crystal	symmetry	case	functional	remark	result	experiment
O19V8	P1	-	r²SCAN	-	V/N 11.3 Å³/atom	-
CN2Zn5	R-3m	-	r2SCAN+rVV10	-	V/N 13.7 Å³/atom	-
PdSb3V3	C2	-	r2SCAN+rVV10	-	mass per unit volume 7.96 g/cm3; formation energy ΔEcp relative to the most competing phases 116 meV per atom; cohesive energy Ec 4.16 eV atom⁻¹; density of states at the Fermi energy 0.45 per eV per atom	-
TmFePt4	F-43m	-	r²SCAN	-	formation energy -0.61 eV atom⁻¹	-
C3Mo2TaV2	I4/mmm	(112) facet	GGA-PBEsol	-	work function φ 3.82 eV	-
AuF7Ru	P21/c	-	r2SCAN+rVV10	-	formation energy -1.65 eV atom⁻¹	-
C6HfPbSi2Ti8	R3m	-	r²SCAN	-	modulus of rigidity (G) 125.8 GPa; E 305 GPa	-
F6GeRa	F-43m	-	r²SCAN	-	formation energy -3.29 eV atom⁻¹	-
Al3SbO6	R-3	-	r2SCAN+rVV10	-	net spin moment 0.00 Bohr magnetons per atom	-
AuMnV	P4/nmm	-	GGA-PBEsol	-	V/N 13.5 Å³/atom	-
wurtzite cadmium(II) oxide	-	(21-30) facet	r²SCAN	-	surface energy σ 0.95 J/m²	CdO (Fm-3m): mean surface energy 0.5 J/m² (rough surface enthalpy from heat of dissolution of powder, heat of solution calorimetry)
NiSc2Ti3N6	C2/m	-	r²SCAN	the magnetic order is undecided	site magnetic moment (max.) 0.82 μ_B; μ0M 0.08 T; magnitude of the spin polarisation P at the Fermi energy 38 %; min(E_non-FM) − EFM 0.0 meV per magnetic atom	-
GeNi3S5	P21/m	-	r2SCAN+rVV10	-	V/N 17.2 Å³/atom	-
cobalt diphosphide (CoP2)	P21212	-	r²SCAN	-	mass per unit volume 5.16 g/cm3; formation energy ΔEcp relative to the most competing phases 22 meV per atom; cohesive energy Ec 4.33 eV atom⁻¹	CoP2 (monoclinic, P21/c): density 5.08 g/cm³ (300 K)
Li10Ni4GeO11	P-1	-	r2SCAN+U	the magnetic order is undecided	net spin moment 0.00 Bohr magnetons per atom	-
MgVSiO4	Imma	-	HSE	-	site magnetic moment (max.) 2.13 μ_B; μ0M 0.00 T; min(E_non-FM) − EFM -249 meV per magnetic atom	-